Simulation summary

single Mg adatom at a close-packed step on vicinal Rh(100)
functional: GGA-PBEsol
adatom energy at the step bottom relative to the terrace: -0.432 eV

single W adatom at an A step (with a square microfacet) of Zr(0001)
functional: r2SCAN+rVV10
remark: the adatom is metastable, as it's lower once it enters or rearranges the surface; the slab's magnetism may be an artefact
adatom energy at the step bottom relative to the terrace: -1.566 eV

isolated Hf adatom at the B-type step (triangular microfacet) on Pt(111)
functional: r2SCAN+rVV10
remark: the adatom is metastable, as it's lower once it enters or rearranges the surface; the slab's magnetism may be an artefact
adatom energy at the step bottom relative to the terrace: -1.258 eV